Simulation summary

Crystal & Space group & System & Theory & Result \\
\hline
β-MoGe$_2$ & I4/mmm & ε$_{biax}$ = +1% in the (001) plane & DFT-PBE & density of states within about 0.2 eV of the Fermi level 0.240 states/eV per atom; mean Fermi velocity 3.762 10⁵ m/s; energy relative to the unstrained cell 3.277 meV/atom; mean in-plane stress, positive in tension 3.528 GPa \\
Cd$_2$CaAs$_2$ & P-3m1 & - & PBEsol+D3 & lowest optical phonon at the zone centre (negative if imaginary) 69.69 cm⁻¹ \\